Computed values

BiSb$_3$O$_8$ (C2), gap: HSE06, wavelength: 589, thickness: 500 | r2SCAN+rVV10 | calculated Kane energy at the minimum direct band gap 0.18 eV
technetium antimonide (TcSb) (Pnma) | r²SCAN | formation enthalpy 0.07 eV atom⁻¹
sodium gadolinium sulfide (NaGd$_5$S$_8$) (I$\bar{4}$) | GGA-PBE | calculated VBM–CBM gap 1.36 eV
FeF$_3$ (iron(III) fluoride) (Im$\bar{3}$) | r²SCAN | formation enthalpy -2.62 eV atom⁻¹; vs measured: FeF3 (trigonal, R-3c): formation enthalpy -1042 kJ/mol
rubidium copper bromide (RbCu$_3$Br$_4$) (P2) | HSE | calculated VBM–CBM gap 3.16 eV
lanthanum nickel vanadium oxide (La$_2$NiVO$_6$) (P2$_1$/c) | r²SCAN | highest magnetic moment on any atom 1.62 Bohr magnetons | magnetic polarization J 0.29 T | ferromagnetic stabilization energy relative to the lowest competing magnetic order 0.0 meV per magnetic atom
ytterbium hafnium oxide (Yb$_3$Hf$_2$O$_7$) (Cmc2$_1$) | HSE | volume 13.6 Å³ per atom
Gd$_9$O$_3$N$_7$ (Cm) | GGA-PBE | net magnetic moment μ 1.84 μB per atom
cerium rhodium arsenide (CeRhAs) (P6$_3$mc) | r²SCAN | formation enthalpy -1.25 eV atom⁻¹
potassium chromium chloride (KCrCl$_3$) (P2/m) | r2SCAN+rVV10 | D$_{calc}$ 2.18 g/cc | energy relative to the most stable decomposition products 104 meV/atom | crystal binding energy relative to isolated atoms 3.44 eV atom⁻¹
yttrium nickel germanide (Y$_2$Ni$_2$Ge) (Immm) | r²SCAN | net magnetic moment μ 0.00 μB per atom
rubidium manganese fluoride (Rb$_5$Mn$_6$F$_{17}$) (Immm) | a learned potential, quasi-harmonic to first order, on a structure that the potential relaxed and DFT didn't | mean linear thermal expansivity at 300 K calculated with a machine-learned force field (MLFF) 15.1 ppm/K | average Grüneisen parameter at 300 K from a machine-learning potential 1.22 | thermal pressure coefficient αK_T at 300 K (MLIP) 2.88 MPa/K | a-axis CTE at 300 K (MLIP) 10.3 ppm/K | α$_b$ (300 K, MLIP) 21.7 ppm/K | linear thermal expansion coefficient α$_c$ at 300 K calculated with a machine learning interatomic potential 13.3 ppm/K
bismuth magnesium iodide (Bi$_2$MgI$_2$) (R$\bar{3}$m) | r2SCAN+rVV10 | volume 37.1 Å³ per atom
NaBiTi$_2$O$_6$ (sodium bismuth titanate) (R3) | r2SCAN+rVV10 | volume 11.6 Å³ per atom
antiperovskite Fe$_3$PdN | GGA-PBE | calculated VBM–CBM gap 0.00 eV
GdRhAs (Pnma) | r²SCAN | incompressibility 129 GPa